DFT results

According to r2SCAN, an O vacancy with added Cl near the interface of amorphous SiO2 on amorphous InGaZnO4 (1.3 Å into the amorphous InGaZnO4 from interface 1) (remark: one site in one model; a lower structure may be missing; not checked against measurements) has a binding energy (positive if bound) relative to a free Cl atom (Fermi level at the VBM of amorphous InGaZnO4) of 1.61 eV, a binding energy (positive if bound) relative to a free Cl atom (Fermi level at mid-gap of amorphous InGaZnO4) of 2.37 eV and a binding energy (positive if bound) relative to a free Cl atom (Fermi level at the CBM of amorphous InGaZnO4) of 3.12 eV.
According to r2SCAN, a Si dangling bond (Si_3≡Si•) with added Cl near the Al<sub>2</sub>O<sub>3</sub>/Si(001) interface (0.9 Å beneath the top (001) surface of Si in contact with Al<sub>2</sub>O<sub>3</sub>, interface 1) (remark: one site in one model; the site was built around H, so may be tight; a lower structure may be missing; the passivant also bonds to other atoms; not checked against measurements) has a binding energy (positive if bound) relative to a free Cl atom (charge 0 before and after) of 2.63 eV, a binding energy (positive if bound) relative to a free Cl atom (Fermi level at the VBM of Si) of 2.63 eV, a binding energy (positive if bound) relative to a free Cl atom (Fermi level at mid-gap of Si) of 2.63 eV and a binding energy (positive if bound) relative to a free Cl atom (Fermi level at the CBM of Si) of 2.25 eV.
According to HSE06, V_O–Cl complex near the a-Al<sub>2</sub>O<sub>3</sub>/a-InGaZnO<sub>4</sub> interface (within non-crystalline InGaZnO<sub>4</sub>, 0.2 Å from interface no. 1) (remark: one site in one model; not checked against measurements) has a binding energy (positive if bound) relative to a free Cl atom (charge +1 before and after) of 3.46 eV.
According to r2SCAN, a Si dangling bond (backed by two O and one Si) with added Cl near the interface of SiO2 on Si(110) (within non-crystalline SiO<sub>2</sub>, 1.4 Å from interface no. 1) (remark: one site in one model; the site was built around H, so may be tight; a lower structure may be missing; not checked against measurements) has a binding energy (positive if bound) relative to a free Cl atom (charge 0 before and after) of 4.21 eV, a binding energy (positive if bound) relative to a free Cl atom (Fermi level at the VBM of Si) of 3.92 eV, a binding energy (positive if bound) relative to a free Cl atom (Fermi level at mid-gap of Si) of 4.21 eV and a binding energy (positive if bound) relative to a free Cl atom (Fermi level at the CBM of Si) of 4.21 eV.
At the HISS level, a Si dangling bond (backed by two O and one Ge) with added Cl near the interface of SiO2 on Ge(001) (within non-crystalline SiO<sub>2</sub>, 1.1 Å from interface no. 2) (remark: one site in one model; a nearby site is lower; a lower state of another sort isn't counted; the site was built around H, so may be tight; a lower structure may be missing; not checked against measurements) shows a binding energy (positive if bound) relative to a free Cl atom (charge 0 before and after) of 4.41 eV.
At the HISS level, a Si dangling bond (Si_3≡Si•) with added Cl near the HfO<sub>2</sub>/Si(001) interface (0.6 Å beneath the top (001) surface of Si in contact with HfO<sub>2</sub>, interface 1) (remark: one site in one model; the site was built around H, so may be tight; a lower structure may be missing; not checked against measurements) shows a binding energy (positive if bound) relative to a free Cl atom (charge 0 before and after) of 3.08 eV, a binding energy (positive if bound) relative to a free Cl atom (Fermi level at mid-gap of Si) of 3.08 eV and a binding energy (positive if bound) relative to a free Cl atom (Fermi level at the CBM of Si) of 2.86 eV.
At the r2SCAN level, an O vacancy with added Cl near the interface of orthorhombic Hf0.5Zr0.5O2(100) on amorphous SiO2 (0.7 Å from interface 1, on the orthorhombic Hf<sub>0.5</sub>Zr<sub>0.5</sub>O<sub>2</sub> side) (remark: one site in one model; not checked against measurements) shows a binding energy (positive if bound) relative to a free Cl atom (charge +1 before and after) of 3.35 eV, a binding energy (positive if bound) relative to a free Cl atom (charge 0 before and after) of 3.08 eV, a binding energy (positive if bound) relative to a free Cl atom (Fermi level at the VBM of orthorhombic Hf0.5Zr0.5O2) of -0.22 eV, a binding energy (positive if bound) relative to a free Cl atom (Fermi level at mid-gap of orthorhombic Hf0.5Zr0.5O2) of 2.00 eV and a binding energy (positive if bound) relative to a free Cl atom (Fermi level at the CBM of orthorhombic Hf0.5Zr0.5O2) of 3.08 eV.
According to r2SCAN, a Ga dangling bond (backed by two As and one O) with added Cl near the interface of Al2O3 on cation-terminated In0.5Ga0.5As(001) (0.4 Å into In<sub>0.5</sub>Ga<sub>0.5</sub>As from interface 1 (cation-terminated top (001) face of In<sub>0.5</sub>Ga<sub>0.5</sub>As, in contact with Al<sub>2</sub>O<sub>3</sub>)) (remark: one site in one model; the site was built around H, so may be tight; a lower structure may be missing; not checked against measurements) has a binding energy (positive if bound) relative to a free Cl atom (charge 0 before and after) of 4.09 eV, a binding energy (positive if bound) relative to a free Cl atom (Fermi level at the VBM of In0.5Ga0.5As) of 3.53 eV, a binding energy (positive if bound) relative to a free Cl atom (Fermi level at mid-gap of In0.5Ga0.5As) of 3.63 eV and a binding energy (positive if bound) relative to a free Cl atom (Fermi level at the CBM of In0.5Ga0.5As) of 3.72 eV.
According to HISS, a Si dangling bond (backed by three N) with added Cl near the interface of SiO2 on Si3N4 (6.8 Å into the amorphous Si3N4 from interface 1) (remark: one site in one model; a nearby site is lower; a lower state of another sort isn't counted; the site was built around H, so may be tight; a lower structure may be missing; not checked against measurements) has a binding energy (positive if bound) relative to a free Cl atom (charge 0 before and after) of 3.67 eV.
At the r2SCAN level, V_O + Cl near the interface of a-Al<sub>2</sub>O<sub>3</sub> on bixbyite In<sub>2</sub>O<sub>3</sub>(001) (within non-crystalline Al<sub>2</sub>O<sub>3</sub>, 1.9 Å from interface no. 1) (remark: one site in one model; includes a wider rearrangement of the stack; a lower structure may be missing; not checked against measurements) shows a binding energy (positive if bound) relative to a free Cl atom (Fermi level at the VBM of bixbyite In2O3) of 0.20 eV, a binding energy (positive if bound) relative to a free Cl atom (Fermi level at mid-gap of bixbyite In2O3) of 1.03 eV and a binding energy (positive if bound) relative to a free Cl atom (Fermi level at the CBM of bixbyite In2O3) of 1.86 eV.
At the r2SCAN level, V_O–Cl complex near the a-HfO<sub>2</sub>/a-In<sub>2</sub>O<sub>3</sub> interface (within non-crystalline In<sub>2</sub>O<sub>3</sub>, 2.4 Å from interface no. 1) (remark: one site in one model; a lower structure may be missing; not checked against measurements) shows a binding energy (positive if bound) relative to a free Cl atom (Fermi level at the VBM of amorphous In2O3) of 0.08 eV, a binding energy (positive if bound) relative to a free Cl atom (Fermi level at mid-gap of amorphous In2O3) of 0.64 eV and a binding energy (positive if bound) relative to a free Cl atom (Fermi level at the CBM of amorphous In2O3) of 1.20 eV.
According to HSE06, a Ga dangling bond (backed by three N) with added Cl near the interface of Al2SiO5 on GaN(0001) (at a depth of 0.8 Å in GaN, measured from interface 1 between its Ga face (0001) and Al<sub>2</sub>SiO<sub>5</sub>) (remark: one site in one model; the site was built around H, so may be tight; a lower structure may be missing; the passivant also bonds to other atoms; not checked against measurements) has a binding energy (positive if bound) relative to a free Cl atom (charge 0 before and after) of 2.45 eV, a binding energy (positive if bound) relative to a free Cl atom (Fermi level at mid-gap of GaN) of 1.14 eV and a binding energy (positive if bound) relative to a free Cl atom (Fermi level at the CBM of GaN) of 2.45 eV.